Computed values

FrCsAu6Se4 [C2/m], +2.4% biaxial strain in the (010) plane | HSE06 | computed Eg: 2.91 eV
Na2AlH5 [P4/mmm] | HSE06 | computed Eg: 2.94 eV